First-principles data

Task: estimate the DFT-HSE06 result for lanthanum substituting for hafnium complexed with lanthanum substituting for zirconium in HfZrO4 (hafnium zirconium oxide) in Pc (an ordered alloy, in its lowest form at each charge) (remark: not checked against measurements).
Answer: relaxation volume in charge state 0 29.3 Å3, rate of change of formation energy with (001) in-plane biaxial tensile strain at charge 0 -508 meV/% and dE_f/dε (uniaxial stress ∥ [100], tensile ε > 0, q = 0) -132 meV/%

Q: What does DFT-r2SCAN give for an In atom (bonded to 4 O and 1 H; to 5 O without the defect; 2.20 Å from the defect) at an O vacancy holding one H (charge -1; as H on metal; the missing O was bonded to 3 In and 1 Ga; nearest metals Ga at 2.0 Å, In at 2.3 Å, In at 2.3 Å, In at 2.4 Å and Ga at 2.8 Å) in a-InGaZnO (In:Ga:Zn = 2:3:1) (remark: such values missed their lab check, which had only other elements; a learned potential made the glass; it may ionize in a larger cell; metals trap two of the electrons, and in HSE06 such forms are almost never as stable as charge +1; includes a lasting rearrangement of the glass)?
A: The ¹¹⁵In quadrupolar coupling constant C_Q is -94 MHz and the asymmetry parameter η of the electric field gradient tensor is 0.76.

Q: What does RPBE give for Pt_4/(2×1)-O/W(110) (θ_O = 0.5 ML, O at 3-fold hollow sites) (lowest form found, unreacted with the surface) (remark: the same calculation in r2SCAN+rVV10 missed its lab check; a larger cell may hold a lower, longer shape; rests on an intact structure that is metastable against reacting with the surface; a cluster came too near its periodic image)?
A: The energy released per atom when isolated adatoms aggregate into the cluster (positive if exothermic) is -0.27 eV, the dissociation energy for loss of one atom as an isolated adatom is -1.43 eV, the ΔE per atom relative to bulk metal is 0.39 eV, the cohesive energy per atom of the adsorbed cluster, including its bonding to the surface, vs. free atoms (positive = bound) is 4.44 eV and the splitting energy into 2-atom + 2-atom adsorbed clusters is -1.19 eV.

Q: What does harmonic transition-state theory on RPBE//rev-vdW-DF2 give for the reaction Co(acac)2* → Co(CH3C(O)CHC(CH2)O)(acac)* + H* on Co/Si-terminated CoSi(100) precovered with 5.1 CH3 per nm² (1.56 nm² cell, acac: acetylacetonate) (remark: may be too fast, as any rise to the separated fragments isn't counted; the reactant is unbound in this method, so this means little)?
A: The log10(k1/s⁻¹), forward step, T = 200 °C is -20.8, the log10(k1/s⁻¹), forward step, T = 300 °C is -15.4 and the log10(k1/s⁻¹), forward step, T = 400 °C is -11.6.

Q: What does LAK on r²SCAN geometries give for an O atom (bonded to 2 In and 1 Ga; 3.35 Å from the defect) at an O vacancy holding one H (charge -1; as H on metal; the missing O was bonded to 1 In and 2 Ga; nearest metals Ga at 1.3 Å, Ga at 1.8 Å, In at 2.4 Å, Ga at 3.1 Å and Ga at 3.6 Å) in amorphous InGaO_x (In/Ga = 1/5) (remark: such values missed their lab check; a learned potential made the glass; the structure isn't a minimum in HSE06; it may ionize in a larger cell; metals trap two of the electrons, and in HSE06 such forms are almost never as stable as charge +1)?
A: The ¹⁷O quadrupole coupling constant (C_Q) is 3.84 MHz.

Task: estimate the DFT-HSE06 result for a near-interface V_Ge at SiO2/relaxed Si0.25Ge0.75(001) (6.1 Å into the Si0.25Ge0.75 from interface 2, at a site bonded to 3 Ge + 1 Si) (remark: one site in one model; one charge is only metastable; this method missed its lab check).
Answer: energy of the -3/-4 transition level relative to the valence-band edge of Si0.25Ge0.75 1.10 eV, Ec − E(-3/-4), Si0.25Ge0.75 -0.27 eV, Et − Ev (-3/-4), a-SiO2 5.47 eV and conduction band minimum of amorphous SiO2 minus the (-3/-4) charge transition level 2.00 eV

Task: estimate the r²SCAN on r²SCAN+rVV10 geometries result for a Cl atom (bonded to Mo, and to 3 Co of the surface) of intact adsorbed MoOCl4 on pristine Co(0001) (coverage 1.19 per nm²) (remark: at best metastable, as a reacted form is lower).
Answer: atoms-in-molecules (AIM) charge on Cl in the ground state -0.56 e, atoms-in-molecules (AIM) charge on Cl with the core vacancy present and its charge counted -0.06 e and adsorbate's uptake of Bader electrons in response to core ionisation (overstates the charge transfer) 0.65

Task: estimate the r²SCAN ΔSCF result for an In atom (neighbours O at 2.17, 2.18, 2.18, 2.20, 2.22 and 2.29 Å; nearest metal Zn at 3.15 Å) in amorphous InZnO_x (In/Zn = 1/5) (defect-free, quenched sample 4) (remark: not checked against measurements; a learned potential made the glass).
Answer: In 3d binding energy relative to the average for indium in the defect-free film -0.26 eV

Q: What does optB88-vdW//rev-vdW-DF2 give for N2O* dissociating to NO* + N* on Ir(111) at 2.5 Me-amd/nm² (1.61 nm² cell, Me-amd: N,N'-dimethylacetamidinate) (remark: the same calculation in rev-vdW-DF2 missed its lab check on clean surfaces' barriers; the barrier may be too high, as the path starts above the reactants' lowest state; the clean surface's cell may differ in width)?
A: The ETS(covered) − ETS(clean), both relative to the gas phase is -0.15 eV.

Q: What does PBEsol ΔSCF on HSE06+D3(BJ) geometries give for an O atom (bonded to 2 Hf at 1.94 to 1.99 Å with an angle of 107°; 2.5 Å from the defect's centre; 1.1 Å into the amorphous HfO2 from the interface) at an O vacancy (charge 0; 3.2 Å into the amorphous HfO2 from the interface) in a stack of a-HfO2 on monolayer WS2 (remark: atoms' shifts narrowly missed their lab check; one small model of the interface)?
A: The ΔBE(O 1s) vs. the interior mean of defect-free amorphous HfO2 is -0.94 eV, the initial-state O 1s CLS vs. the mean line of the defect-free a-HfO2 interior is -0.54 eV and the final-state relaxation component of the oxygen 1s photoemission shift from the average line inside the amorphous HfO2 before the defect is introduced is -0.40 eV.

Q: What does DFT-HSE06 give for calcium substituting for aluminum complexed with zirconium substituting for aluminum in AlN (aluminum nitride) (charge -1, spin 1/2, about Cs symmetry, nucleus: N with 4 Al at 1.92 to 1.95 Å and 1 Zr at 2.73 Å, 2.73 Å from the atom with the most spin) (remark: rough, as it's sensitive to the k-mesh)?
A: The nitrogen-14 hyperfine interaction tensor eigenvalue closest to zero is 2.20 MHz, the intermediate-magnitude principal value of the ¹⁴N hyperfine tensor is 2.33 MHz, the ¹⁴N HFC tensor principal value of greatest magnitude is 4.52 MHz and the core polarisation term of the ¹⁴N isotropic HFCC is -0.25 MHz.

Task: estimate the HSE06-D3(BJ)//r²SCAN+rVV10 result for the ligand transfer O* + COCl2 → O-COCl* + Cl*, which hands Cl to a top Al atom (originally bonded to 3 O) on clean amorphous Al2O3 surface (1.11 nm² cell) (remark: not checked against measurements; one patch of a glass that a learned potential made; the ligand ends on another atom).
Answer: reaction energy from the separated reactants to the product -2.21 eV

Q: What does optB88-vdW//rev-vdW-DF2 give for the reaction Sc(MeCp)3* → Sc(cyclo[C(CH2)CHCHCHCH])(MeCp)2* + H* on Al/Sc-terminated Al3Sc(111) precovered with 2.5 CH3CH(CH2)CH3 per nm² (2.03 nm² cell) (remark: the same calculation in rev-vdW-DF2 missed its lab check on clean surfaces' barriers; the surface itself rearranges; the layer rearranges into a higher form than its reference, and a lower one may exist; any barrier to entering the layer is left out)?
A: The transition-state energy relative to the gas-phase reactant is -0.59 eV.

Task: estimate the rev-vdW-DF2 result for the reaction 5 Ti(CH3)2Cp2(g) + 3 SiH3CH3(g) → Ti5Si3(s) + 10 CpH(g) + 13/2 C2H4(g) + 6 H2(g) (remark: this method missed its lab check, putting depositions too far uphill).
Answer: ΔEel for the reaction 10.48 eV, Gibbs free energy of reaction at 200 °C and 1 bar partial pressure of each gas -0.28 eV, Gibbs free energy of reaction at 300 °C and 1 bar partial pressure of each gas -2.32 eV and Gibbs free energy of reaction at 400 °C and 1 bar partial pressure of each gas -4.31 eV

Task: estimate the PBE0-D3(BJ)/SMD//B3LYP-D4 with no outer waters and a literature proton hydration energy result for the aqueous deprotonation with ligand loss [Ce(C2H4NO2)2(H2O)5]⁺ → [Ce(C2H4NO2)2(OH)(H2O)3] + H2O + H⁺ (ligand, in any protonation state: glycinate) (remark: the same calculation in ωB97M-V/SMD missed its lab check; the method's mean absolute error on like measurements is 4.1 log units).
Answer: −log₁₀ Ka (T = 25 °C) 12.0

Task: estimate the LDA on r²SCAN+rVV10 geometries result for a free-standing (010) slab of polar orthorhombic (Pca21) ZrO2 with 6 cation layers (polar axis c, 2×1 cell, bare, doped with 2 Y for Zr and 1 O vacancy per 54 Å² cell, dopants in the second cation layer) (remark: not checked against measurements; the doped film is only metastable).
Answer: dopant formation energy with bixbyite Y2O3 as source and monoclinic ZrO2 as sink -0.038 eV per Y and change in vacuum-level offset upon doping (face nearer the dopants minus far face) 0.28 eV